| formula | space group | case | functional | remark | formation energy from the elements [eV per atom] |
|---|---|---|---|---|---|
| tetragonal BSi$_{2}$As | No. 122 | - | PET-OMAD-S (machine-learned potential) | - | -0.07 |
| monoclinic LuInF$_{4}$ | No. 15 | - | DFT-HSE06 | - | -3.37 |
| tetragonal Mg$_{2}$NbZn$_{3}$ | No. 123 | - | DFT-r2SCAN | - | -0.06 |
| HfVPd2Si4 | #123 | - | DFT-r2SCAN | - | -0.39 |
| MoVC2 | P63/mmc | - | DFT-PBEsol | - | -0.23 |
| ScTiB4 | P6/mmm | 2 + 2 superlattice | DFT-r2SCAN | - | -1.01 |
| tetragonal BaFe$_{2}$PAs | No. 107 | - | DFT-r2SCAN | - | -0.59 |
| triclinic InCdBiBr$_{5}$Cl | No. 1 | - | DFT-HSE06 | - | -0.94 |
| tetragonal TaAu$_{2}$ | No. 139 | - | MACE-MPA-0 (machine-learned potential) | - | 0.01 |
| trigonal K$_{3}$Nb$_{2}$BiO$_{9}$ | No. 164 | - | DFT-r2SCAN | - | -2.26 |
| Ag2SbAlTe4 | I-4 | - | BEEF-vdW | - | -0.15 |
| TiPdNiSn | F-43m | - | RPA@r2SCAN | - | -0.54 |
| monoclinic In$_{2}$GaAlP$_{4}$ | No. 8 | - | DFT (LDA) | doubtful: it includes the strain energy of another functional's geometry | -0.32 |
| trigonal Ta$_{3}$VN$_{2}$ | No. 156 | - | DFT-PBEsol | - | -0.94 |
| rhombohedral Be$_{3}$CdSe$_{2}$Te$_{2}$ | No. 160 | - | DFT-r2SCAN | - | -0.61 |
| cubic Rh$_{2}$CuAl | No. 225 | - | MACE-MPA-0 (machine-learned potential) | - | -0.55 |
| monoclinic Ag$_{4}$SnSb | No. 12 | - | OFR2 | - | 0.06 |
| hexagonal SnCdSe$_{2}$ | No. 186 | - | rVV10 | - | -0.33 |
| tetragonal Sr$_{4}$MgO$_{5}$ | No. 139 | - | DFT-PBEsol | - | -2.67 |
| cubic MgRhPdGa | No. 216 | - | PET-OMAD-S (machine-learned potential) | - | -0.70 |
| tetragonal Ti$_{3}$WAl$_{2}$ | No. 123 | - | r2SCAN+SOC | - | -0.33 |
| orthorhombic Mg$_{5}$TiAl$_{2}$ | No. 21 | - | DFT (LDA) | doubtful | 0.07 |
| trigonal GaAlBP$_{3}$ | No. 156 | - | MACE-MPA-0 (machine-learned potential) | - | -0.22 |
| cubic KLiTa$_{2}$O$_{6}$ | No. 225 | - | RPA@r2SCAN | - | -2.80 |